Simulation summary

r²SCAN+rVV10 run on ScLiK2Cl6 in P2_1/c finished: CBM effective mass = 7.40 m_e